Computed values

Compound, Case, Method, Remark, Result
the reaction Co(acac)3* → Co(CH3C(O)CHC(CH2)O)(acac)2* + H* on Si-terminated CoSi2(111) precovered with 4.0 I per nm², "1.49 nm² cell, acac: acetylacetonate", harmonic transition-state theory on rev-vdW-DF2, "this method missed its lab check on clean surfaces' barriers; may be too fast, as any rise to the separated fragments isn't counted", "log₁₀ of the forward rate constant k_f (s⁻¹) at 200 °C -3.3; log₁₀ of the forward rate constant k_f (s⁻¹) at 300 °C -0.6; log₁₀ of the forward rate constant k_f (s⁻¹) at 400 °C 1.3; log10 of the reactive uptake coefficient at 300 °C, excluding site blocking by the layer -11.2"
reaction AlH(N(CH3)2)2* → AlH(N(CH3)2)* + N(CH3)2* on Al-terminated NiAl(100), -, harmonic transition-state theory on RPBE//rev-vdW-DF2, -, "log₁₀ of the forward rate constant k_f (s⁻¹) at 200 °C 5.4; log₁₀ of the forward rate constant k_f (s⁻¹) at 300 °C 6.8; log₁₀ of the forward rate constant k_f (s⁻¹) at 400 °C 7.9; log10 of the reverse rate coefficient in s⁻¹ per surface site at 300 °C, for unit coverages of the reacting species 6.5; log10 of the reactive sticking probability at 300 °C 0.0"